Computed values

HSE06 on r2SCAN geometries gives an In atom (neighbours O at 2.05, 2.08, 2.11, 2.16 and 2.22 Å; nearest metal Ga at 3.00 Å; 5.55 Å from the defect) at an O vacancy (charge +1; the missing O was bonded to 2 In and 1 Ga; nearest metals In at 2.0 Å, In at 2.2 Å, Ga at 2.8 Å, Zn at 3.8 Å and Zn at 4.0 Å) in underdense amorphous InGaZnO4 of density 5.53 g/cm³ (remark: not checked against measurements; a learned potential made the glass; this method's Ga and In couplings were 30 to 70% too small in two measured radicals; the isotropic part lacks core polarization; this form is never the stable one in HSE06) an isotropic ¹¹⁵In hyperfine coupling of 23.6 MHz, a principal ¹¹⁵In hyperfine value (smallest in size) of 22.0 MHz, a principal ¹¹⁵In hyperfine value (middle in size) of 22.3 MHz and a principal ¹¹⁵In hyperfine value (largest in size) of 26.5 MHz.